DFT results

At the DFT (r2SCAN) level, La$_2$IrCu (Amm2) shows an electrons per atom (filled shells, La 5d) of 2.2, a band centre from the Fermi level (filled shells, La 5d) of -2.27 eV, an electrons per atom (filled shells, La 4f) of 0.2, a band centre from the Fermi level (filled shells, La 4f) of -1.90 eV, an electrons per atom (filled shells, Ir 5d) of 8.1 and a band centre from the Fermi level (filled shells, Ir 5d) of -2.36 eV.
At the r²SCAN+rVV10 level, RbK2AgBr5 (Cmc21) shows an electrons per atom (filled shells, Rb 4p) of 6.0, a band centre from the valence band top (filled shells, Rb 4p) of -9.78 eV, an electrons per atom (filled shells, K 3p) of 6.0, a band centre from the valence band top (filled shells, K 3p) of -12.47 eV, an electrons per atom (filled shells, Ag 4d) of 9.7 and a band centre from the valence band top (filled shells, Ag 4d) of -3.26 eV.
According to DFT (r2SCAN), L12 ScPt3 (Pm-3m) has an electrons per atom (filled shells, Sc 3d) of 1.9, a band centre from the Fermi level (filled shells, Sc 3d) of -3.08 eV, an electrons per atom (filled shells, Pt 5d) of 8.9 and a band centre from the Fermi level (filled shells, Pt 5d) of -3.38 eV.
At the DFT (r2SCAN) level, CaZnAl3 (I-4m2) shows an electrons per atom (filled shells, Zn 3d) of 9.9, a band centre from the Fermi level (filled shells, Zn 3d) of -7.67 eV, an electrons per atom (filled shells, Al 3p) of 2.7 and a band centre from the Fermi level (filled shells, Al 3p) of -2.97 eV.
At the DFT (r2SCAN) level, Nd5O4(TeO3)2Cl3 (C2/m) shows an electrons per atom (filled shells, Nd 5d) of 1.2, a band centre from the valence band top (filled shells, Nd 5d) of -2.18 eV, an electrons per atom (filled shells, Te 5s) of 1.4, a band centre from the valence band top (filled shells, Te 5s) of -8.20 eV, an electrons per atom (filled shells, Te 5p) of 1.9 and a band centre from the valence band top (filled shells, Te 5p) of -4.25 eV.
According to r²SCAN+rVV10, Pb$_2$ScInBr$_8$ (P2/m) has an electrons per atom (filled shells, In 5p) of 0.9, an electrons per atom (filled shells, Br 4p) of 5.4 and a band centre from the valence band top (filled shells, Br 4p) of -2.93 eV.
At the DFT (r2SCAN) level, Zr$_6$MnAs$_2$ (P-62m) shows an electrons per atom (filled shells, As 4p) of 3.8 and a band centre from the Fermi level (filled shells, As 4p) of -3.80 eV.
According to r²SCAN+rVV10, Ta$_3$TeI$_4$Br$_3$ (P3m1) has an electrons per atom (filled shells, Ta 5d) of 4.0, a band centre from the valence band top (filled shells, Ta 5d) of -2.37 eV, an electrons per atom (filled shells, Te 5s) of 1.8, a band centre from the valence band top (filled shells, Te 5s) of -10.91 eV, an electrons per atom (filled shells, Te 5p) of 4.1 and a band centre from the valence band top (filled shells, Te 5p) of -2.56 eV.
According to DFT (r2SCAN), YAuSe$_2$ (P-42$_1$m) has an electrons per atom (filled shells, Y 4d) of 1.9, an electrons per atom (filled shells, Au 5d) of 9.7, a band centre from the valence band top (filled shells, Au 5d) of -3.48 eV, an electrons per atom (filled shells, Se 4p) of 4.7 and a band centre from the valence band top (filled shells, Se 4p) of -2.88 eV.
At the r²SCAN+rVV10 level, Cd4TeSe3 (P-43m) shows an electrons per atom (filled shells, Cd 4d) of 10, a band centre from the valence band top (filled shells, Cd 4d) of -8.01 eV, an electrons per atom (filled shells, Te 5s) of 1.9, a band centre from the valence band top (filled shells, Te 5s) of -10.56 eV, an electrons per atom (filled shells, Te 5p) of 5.1 and a band centre from the valence band top (filled shells, Te 5p) of -1.71 eV.
At the r²SCAN+rVV10 level, CaAlC (R-3m) shows an electrons per atom (filled shells, Al 3p) of 1.7, an electrons per atom (filled shells, C 2p) of 3.9 and a band centre from the Fermi level (filled shells, C 2p) of -3.84 eV.
According to DFT (r2SCAN), LaCePd6 (P4/mmm) has an electrons per atom (filled shells, La 5d) of 2.2, a band centre from the Fermi level (filled shells, La 5d) of -3.09 eV, an electrons per atom (filled shells, La 4f) of 0.2, a band centre from the Fermi level (filled shells, La 4f) of -2.68 eV, an electrons per atom (filled shells, Ce 5d) of 2.4 and a band centre from the Fermi level (filled shells, Ce 5d) of -3.27 eV.
According to DFT (r2SCAN), BaCu2SnGe (P4/nmm) has an electrons per atom (filled shells, Sn 5p) of 3.1, a band centre from the Fermi level (filled shells, Sn 5p) of -2.86 eV, an electrons per atom (filled shells, Ge 4s) of 1.7, a band centre from the Fermi level (filled shells, Ge 4s) of -8.34 eV, an electrons per atom (filled shells, Ge 4p) of 3.6 and a band centre from the Fermi level (filled shells, Ge 4p) of -2.31 eV.
At the DFT (r2SCAN) level, LaAl2Ge2 (P-3m1) shows an electrons per atom (filled shells, La 5d) of 2.2, a band centre from the Fermi level (filled shells, La 5d) of -2.80 eV, an electrons per atom (filled shells, La 4f) of 0.2, a band centre from the Fermi level (filled shells, La 4f) of -2.02 eV, an electrons per atom (filled shells, Al 3p) of 1.8 and a band centre from the Fermi level (filled shells, Al 3p) of -4.79 eV.
At the DFT (r2SCAN) level, TlSr$_2$Al$_2$F$_{11}$ (I4/mmm) shows an electrons per atom (filled shells, F 2p) of 5.7 and a band centre from the valence band top (filled shells, F 2p) of -2.66 eV.
At the DFT (r2SCAN) level, NdNiGa2 (Cmmm) shows an electrons per atom (filled shells, Ga 4p) of 2.3 and a band centre from the Fermi level (filled shells, Ga 4p) of -2.53 eV.
According to DFT (r2SCAN), hexagonal Al3CuHf3IrRh (P-6) has an electrons per atom (filled shells, Cu 3d) of 9.7, a band centre from the Fermi level (filled shells, Cu 3d) of -4.21 eV, an electrons per atom (filled shells, Al 3p) of 2.4 and a band centre from the Fermi level (filled shells, Al 3p) of -3.36 eV.
At the DFT (r2SCAN) level, Na4MgGe2Se6 (C2) shows an electrons per atom (filled shells, Ge 4s) of 1.3, a band centre from the valence band top (filled shells, Ge 4s) of -8.95 eV, an electrons per atom (filled shells, Ge 4p) of 2.4, an electrons per atom (filled shells, Se 4p) of 4.9 and a band centre from the valence band top (filled shells, Se 4p) of -1.65 eV.
According to r²SCAN+rVV10, Tl(HF)$_2$(AsF$_6$)F$_2$ (P2$_1$/c) has an electrons per atom (filled shells, Tl 6s) of 0.6, a band centre from the valence band top (filled shells, Tl 6s) of -4.88 eV, an electrons per atom (filled shells, Tl 6p) of 0.5, a band centre from the valence band top (filled shells, Tl 6p) of -3.00 eV, an electrons per atom (filled shells, As 4s) of 0.6 and a band centre from the valence band top (filled shells, As 4s) of -8.78 eV.
According to DFT (r2SCAN), MgZrGaAl (Pmmm) has an electrons per atom (filled shells, Zr 4d) of 3.6, a band centre from the Fermi level (filled shells, Zr 4d) of -2.15 eV, an electrons per atom (filled shells, Ga 4s) of 1.2, a band centre from the Fermi level (filled shells, Ga 4s) of -6.94 eV, an electrons per atom (filled shells, Ga 4p) of 2.5 and a band centre from the Fermi level (filled shells, Ga 4p) of -3.15 eV.
At the r²SCAN+rVV10 level, RbCd$_2$InCl$_6$ (C2/c) shows an electrons per atom (filled shells, In 5p) of 0.9, an electrons per atom (filled shells, Cl 3p) of 5.6 and a band centre from the valence band top (filled shells, Cl 3p) of -2.63 eV.
At the DFT (r2SCAN) level, LaIr$_4$Ga$_6$ (P-6m2) shows an electrons per atom (filled shells, Ga 4s) of 1.1, a band centre from the Fermi level (filled shells, Ga 4s) of -6.84 eV, an electrons per atom (filled shells, Ga 4p) of 2.0 and a band centre from the Fermi level (filled shells, Ga 4p) of -4.08 eV.
According to r²SCAN+U, K$_2$CdNp$_3$O$_{12}$ (P-1) has an electrons per atom (filled shells, K 3p) of 6.0, a band centre from the valence band top (filled shells, K 3p) of -12.47 eV, an electrons per atom (filled shells, Cd 4d) of 9.9, a band centre from the valence band top (filled shells, Cd 4d) of -6.53 eV, an electrons per atom (filled shells, Np 6d) of 1.7 and a band centre from the valence band top (filled shells, Np 6d) of -3.38 eV.
At the DFT (r2SCAN) level, V$_2$Rh$_3$Pt$_3$ (Pmmm) shows an electrons per atom (filled shells, V 3d) of 3.7, a band centre from the Fermi level (filled shells, V 3d) of -2.37 eV, an electrons per atom (filled shells, Rh 4d) of 8.2, a band centre from the Fermi level (filled shells, Rh 4d) of -3.12 eV, an electrons per atom (filled shells, Pt 5d) of 8.8 and a band centre from the Fermi level (filled shells, Pt 5d) of -4.16 eV.
According to r²SCAN+rVV10, LaRhBi$_2$ (C2/c) has an electrons per atom (filled shells, Bi 6s) of 1.7, a band centre from the Fermi level (filled shells, Bi 6s) of -11.15 eV, an electrons per atom (filled shells, Bi 6p) of 3.2 and a band centre from the Fermi level (filled shells, Bi 6p) of -2.98 eV.
According to DFT (r2SCAN), CaCu$_3$Se$_3$ (R-3) has an electrons per atom (filled shells, Cu 3d) of 9.7, a band centre from the Fermi level (filled shells, Cu 3d) of -2.15 eV, an electrons per atom (filled shells, Se 4p) of 5.0 and a band centre from the Fermi level (filled shells, Se 4p) of -3.38 eV.
At the r²SCAN+rVV10 level, Tl2Pu2TeSe6 (C2/m) shows an electrons per atom (filled shells, Te 5s) of 2.0, a band centre from the valence band top (filled shells, Te 5s) of -11.66 eV, an electrons per atom (filled shells, Te 5p) of 3.1, an electrons per atom (filled shells, Se 4p) of 4.4 and a band centre from the valence band top (filled shells, Se 4p) of -2.55 eV.
According to DFT (r2SCAN), Ag$_3$TeS (R-3) has an electrons per atom (filled shells, Ag 4d) of 9.8, a band centre from the Fermi level (filled shells, Ag 4d) of -3.97 eV, an electrons per atom (filled shells, Te 5s) of 1.9, a band centre from the Fermi level (filled shells, Te 5s) of -11.00 eV, an electrons per atom (filled shells, Te 5p) of 4.6 and a band centre from the Fermi level (filled shells, Te 5p) of -2.32 eV.
At the DFT (r2SCAN) level, Y$_{12}$Cu$_6$Bi (Im-3) shows an electrons per atom (filled shells, Y 4d) of 2.1, a band centre from the Fermi level (filled shells, Y 4d) of -1.58 eV, an electrons per atom (filled shells, Cu 3d) of 9.7, a band centre from the Fermi level (filled shells, Cu 3d) of -3.59 eV, an electrons per atom (filled shells, Bi 6s) of 1.7 and a band centre from the Fermi level (filled shells, Bi 6s) of -11.54 eV.
At the DFT (r2SCAN) level, LaMgIn2 (Fm-3m) shows an electrons per atom (filled shells, In 5p) of 2.2 and a band centre from the Fermi level (filled shells, In 5p) of -2.23 eV.
According to r²SCAN+rVV10, MgZn$_2$Br$_6$·6H$_2$O (Immm) has an electrons per atom (filled shells, Br 4p) of 5.6 and a band centre from the valence band top (filled shells, Br 4p) of -1.03 eV.
According to DFT (r2SCAN), HfNiCuIn (F-43m) has an electrons per atom (filled shells, Hf 5d) of 3.3, a band centre from the Fermi level (filled shells, Hf 5d) of -2.57 eV, an electrons per atom (filled shells, Ni 3d) of 8.9, a band centre from the Fermi level (filled shells, Ni 3d) of -1.86 eV, an electrons per atom (filled shells, Cu 3d) of 9.7 and a band centre from the Fermi level (filled shells, Cu 3d) of -3.58 eV.